Simulation summary

1. Sr2HfO4 (P42/ncm): r2SCAN meta-GGA elastic shear modulus 64 GPa, Young's modulus 165 GPa
2. Cu₂B₂TeSe₃ (P2₁): HSE06 hybrid DFT low-frequency dielectric constant 8.9